First-principles data

r2SCAN meta-GGA gives SiGe (F-43m) with P on 3.7% of the Si sites (8.7×10²⁰ cm⁻³) (ordered alloy, periodic array of neutral dopants, at the undoped r2SCAN lattice, no spin-orbit coupling) (remark: not checked against measurements) an EF − EC (undoped host with the same number of electrons in jellium) of 0.260 eV.
LAK on r2SCAN geometries gives Sb-substituted Si3Ge (P-4m2, 3.12% of Ge atoms replaced, dopant density 3.8×10²⁰ cm⁻³) (ordered alloy, periodic array of neutral dopants, at the undoped r2SCAN lattice, no spin-orbit coupling) (remark: not checked against measurements; the sampled k-points may miss some valleys) an EF − EC (undoped host with the same number of electrons in jellium) of 0.266 eV.
LAK on r2SCAN geometries predicts that rhombohedral (R3m) InGaZnO4 in which 4% of the In is replaced by Si ([Si] = 4.9×10²⁰ cm⁻³) (crystal with Ga and Zn in separate layers, periodic array of neutral dopants, at the undoped r2SCAN lattice, no spin-orbit coupling) (remark: not checked against measurements) has an EF − EC (undoped host with the same number of electrons in jellium) of 0.763 eV.
LAK on r2SCAN geometries predicts that tetragonal SnO2 (P42/mnm) with 3.12% of the O atoms replaced by H (1.7×10²¹ cm⁻³) (periodic array of neutral dopants, at the undoped r2SCAN lattice, no spin-orbit coupling) (remark: not checked against measurements) has an EF − EC (undoped host with the same number of electrons in jellium) of 1.542 eV.
HSE06 on r2SCAN geometries gives β-Ga2O3 (C2/m) with Si on 4.17% of the Ga sites (1.6×10²¹ cm⁻³) (periodic array of neutral dopants, site beside 4 O, at the undoped r2SCAN lattice, site symmetry m, no spin-orbit coupling) (remark: not checked against measurements) an εF − εc for rigid undoped-host bands at matched electron concentration of 1.371 eV and a Fermi-level DOS of the undoped crystal in the rigid-band approximation (RBA) at the same electron density n of 2.2e+21 per eV per cm³.
TASK on r2SCAN geometries gives R3m InGaZnO4 with 25% of the Zn atoms replaced by Si (3.1×10²¹ cm⁻³) (crystal with Ga and Zn in separate layers, periodic array of neutral dopants, at the undoped r2SCAN lattice, no spin-orbit coupling) (remark: not checked against measurements; the Fermi level is uncertain) a Fermi energy measured from the bottom of the conduction band of 2.495 eV.
r2SCAN meta-GGA gives 4H-SiC (space group P6₃mc) in which N replaces 2.08% of the C atoms (1.0×10²¹ cm⁻³) (periodic array of neutral dopants, site beside 4 Si (quasi-cubic), at the undoped r2SCAN lattice, site symmetry 3m, no spin-orbit coupling) (remark: not checked against measurements; another form is close in energy, and other methods may prefer it) an εF − εc for rigid undoped-host bands at matched electron concentration of 0.331 eV and a Fermi-level DOS of the undoped crystal in the rigid-band approximation (RBA) at the same electron density n of 6.6e+21 per eV per cm³.
TASK on r2SCAN geometries gives SiGe (F-43m) with P on 6.25% of the Ge sites (1.5×10²¹ cm⁻³) (ordered alloy, periodic array of neutral dopants, at the undoped r2SCAN lattice, no spin-orbit coupling) (remark: not checked against measurements; the sampled k-points may miss some valleys) an EF − EC (undoped host with the same number of electrons in jellium) of 0.376 eV.
TASK on r2SCAN geometries gives 3C-SiC (space group F-43m) with 0.926% of the C atoms replaced by P (4.5×10²⁰ cm⁻³) (periodic array of neutral dopants, at the undoped r2SCAN lattice, no spin-orbit coupling) (remark: not checked against measurements) a Fermi energy measured from the bottom of the conduction band of 0.312 eV.
LAK on r2SCAN geometries predicts that InGaZnO4 (R3m) with Ta on 25% of the Ga sites (3.1×10²¹ cm⁻³) (crystal with Ga and Zn in separate layers, periodic array of neutral dopants, at the undoped r2SCAN lattice, no spin-orbit coupling) (remark: not checked against measurements; dopant states pin the Fermi level, so the carrier count is an estimate) has a Fermi energy measured from the bottom of the conduction band of 2.081 eV.
TASK on r2SCAN geometries gives Bi-doped Si3Ge (P-4m2, 1.5×10²¹ cm⁻³, 4.17% of Si sites substituted) (ordered alloy, periodic array of neutral dopants, site beside 2 Si and 2 Ge, at the undoped r2SCAN lattice, site symmetry mm2, no spin-orbit coupling) (remark: not checked against measurements; another form is close in energy, and other methods may prefer it) an εF − εc for rigid undoped-host bands at matched electron concentration of 0.611 eV and a Fermi-level DOS of the undoped crystal in the rigid-band approximation (RBA) at the same electron density n of 6.1e+21 per eV per cm³.
LAK on r2SCAN geometries predicts that InP (F-43m) with Te on 3.7% of the P sites (7.3×10²⁰ cm⁻³) (periodic array of neutral dopants, at the undoped r2SCAN+rVV10 lattice, no spin-orbit coupling) (remark: not checked against measurements) has an εF − εc for rigid undoped-host bands at matched electron concentration of 0.840 eV and a Fermi-level DOS of the undoped crystal in the rigid-band approximation (RBA) at the same electron density n of 5.9e+21 per eV per cm³.